Computed values

1. MnNiSn (space group Cmcm), (130) surface: r2SCAN surface energy 1.2 J/m²
2. BiHf23O48 (space group Cm): r2SCAN mean atomic volume 11 A^3/atom
3. InSiSe3 (space group P-31m): HSE06+D3 calculated bandgap 1.6 eV
4. Ta3Au4 (space group I4/mmm), (110) surface, slab: large: RPBE Ead of O using RPBE -2.48 eV